First-principles data

W/TiN/W sandwich with bcc (110) leads and ~10 Å of melt-quenched TiN, the lowest in energy of 3 small samples, listed from the bottom up, close-packed rows parallel / r2SCAN (remark: a learned potential made the glass; the film is partly ordered) / areal Bader charge density of the bottom W 5.0 e/nm² / net charge per unit area of the TiN from Bader analysis -6.9 e/nm² / areal Bader charge density of the top W 1.8 e/nm²